GGA-PBEsol predicts that Ca2NF (P-3m1) has a calculated band gap of 1.62 eV.

SCAN predicts that V3MoO6 (R3) (on the lattice of Nb3MoO6) (remark: doubtful) has a density of states within about 0.2 eV of the Fermi level of 0.463 states/eV per atom, a spin polarisation near the Fermi level of 78.20 % and a largest spin moment on one atom of 2.009 μB.

DFT-LDA gives InGa5P3As3 (P3m1) (remark: doubtful: the gap is so narrow that the bands may be inverted) a hole mass (harmonic mean over directions) of 0.055 m_e.

MACE-MPA-0 (machine-learned potential) predicts that TiMo (No. 65) (+3% strain applied along the [001] axis) has a lowest optical phonon at the zone centre (negative if imaginary) of 164.1 cm⁻¹.

GGA-PBEsol gives HgCdSTe (No. 160) (at 0.5 GPa) a change in volume of -0.996 %.

AM05 predicts that LiCu3In2 (P-3m1) has a volume of 18.0 Å³/atom.

DFT-LDA gives AuGaOTe (No. 160) (at 2 GPa) a lattice constant a of 3.040 Å, a lattice constant c of 25.80 Å, a density of 9.899 g/cm³ and a mean distance to the nearest neighbour of 2.457 Å.

GGA-PBE gives wurtzite cadmium sulphide (at 3 GPa) a lowest optical phonon at the zone centre (negative if imaginary) of 38.49 cm⁻¹.